According to optB86b-vdW, a bilayer of GaSe-type In2SSe (S-In-In-Se from the bottom) on InSe midway between AbbA BccB and AbbA CaaC stacking (sites labeled bottom to top, uppercase for anions and lowercase for cations, strained to the same lattice parameter) (remark: not checked against measurements) has a Δφ (electrostatic potential in vacuum, above minus below) of 178.7 mV. At the HSE06-D3(BJ) on r²SCAN+rVV10 geometries level, antiparallel bilayer PtS2 with AbC AcB stacking (-4% in-plane biaxial strain, sites labeled bottom to top, uppercase for anions and lowercase for cations) (remark: not checked against measurements) shows a Δφ (electrostatic potential in vacuum, above minus below) of 72.4 mV. According to optB86b-vdW, a bilayer of WSSe (S-W-Se from the bottom) on WSe2 midway between AbA BaB and AbA CbC stacking (sites lettered from the bottom, anions in capitals, strained to a common lattice) (remark: not checked against measurements) has a Δφ (electrostatic potential in vacuum, above minus below) of 642.4 mV. According to optB86b-vdW, a bilayer of H-WSTe (S-W-Te from the bottom) on WSe2 in AbA CaC stacking (sites lettered from the bottom, anions in capitals, strained to a common lattice) (remark: not checked against measurements) has a Δφ (electrostatic potential in vacuum, above minus below) of 1411.8 mV, a rigid-layer shear (C) mode frequency of 14.1 cm⁻¹ and an out-of-plane rigid-layer mode frequency of 25.6 cm⁻¹.